{"formula": "SnHf3Zn4O12", "sg": "P-1", "xc": "DFT (PBEsol)", "remark": "doubtful: the cell and its end members may not have kept one structure", "alloy formation enthalpy from the Pnma parent compounds ZnHfO3 and ZnSnO3 [meV/atom]": -0.068}